Computed values

Tl4SnS3 in Pna21 | G₀W₀@r2SCAN (with r2SCAN's spin-orbit coupling added) | theoretical E_g^dir (G0W0+SOC) 1.37 eV | theoretical difference between the direct and fundamental band gaps (G0W0+SOC) 0.17 eV
MgZnGe2As3P in P1 | HSE | theoretical minimum direct band gap 1.47 eV